Computed values

tetragonal ordered GaTe0.5S0.5 (P4/mmm) by r²SCAN => volume 22 Å³ per atom
orthorhombic MoCoNi2Si5 (Imm2) by SOGGA11 => volume 14 Å³ per atom